Computed values

H vacancy in Na2Mg2NiH6 [Pnma] (site 8d at 0.22 0.48 0.87) was studied in DD-RSH-CAM, where its transition level above valence band (+1/0) equals 1.10 eV, its transition level below conduction band (+1/0) equals 2.24 eV, its transition level above valence band (0/-1) equals 2.27 eV and its transition level below conduction band (0/-1) equals 1.08 eV.